{"formula": "KCuGaF6", "sg": "P21/c, no. 14", "xc": "r2SCAN meta-GGA", "heat of formation [eV per atom]": -2.63}
{"formula": "Ba3Mg3Ag2", "sg": "Pnma", "xc": "r2SCAN meta-GGA", "heat of formation [eV per atom]": -0.13}
{"formula": "MnCrS4", "sg": "C2/m, no. 12", "xc": "HSE06 hybrid DFT", "calculated band gap [eV]": 0.00}
{"formula": "BaAu2Ga", "sg": "Pnma, no. 62", "xc": "r2SCAN meta-GGA", "spectral extent of optical hyperbolicity [eV]": 0.00, "average interband ε₂ between 800 and 2500 nm": 39}
{"formula": "Ca2RhPt3As4", "sg": "P-4m2, no. 115", "xc": "r2SCAN meta-GGA", "unscreened free-carrier plasma energy ħω_p [eV]": 3.65, "minimum unscreened ħω_p over polarizations [eV]": 2.89, "energy of the lowest plasmon mode [eV]": 17.72, "plasmonic quality factor −ε1/ε2 at 633 nm": 0.55, "solar energy absorption of an opaque layer [%]": 44, "T_vis of a 10 nm film [%]": 39}
{"formula": "NaTlNiF6", "sg": "P-31c, no. 163", "xc": "r2SCAN+U", "main component Vzz of the EFG tensor at Ni [×10²¹ V/m²]": 0.064, "ηQ(Ni)": 0.00, "size of the Ni NMR quadrupolar coupling CQ [MHz]": 0.250, "highest NQR transition frequency for Ni [MHz]": 0.125, "main component Vzz of the EFG tensor at F [×10²¹ V/m²]": -8.70, "ηQ(F)": 0.82}
{"formula": "Cr3GeN", "sg": "P-4m2", "xc": "r2SCAN meta-GGA", "heat of formation [eV per atom]": -0.30}
{"formula": "Ag3Mo3O9(AsO4)", "sg": "P-1", "xc": "r2SCAN meta-GGA", "average partial charge on silver by Bader partitioning [e]": 0.80, "average partial charge on molybdenum by Bader partitioning [e]": 2.79, "average partial charge on arsenic by Bader partitioning [e]": 2.83, "average partial charge on oxygen by Bader partitioning [e]": -1.05}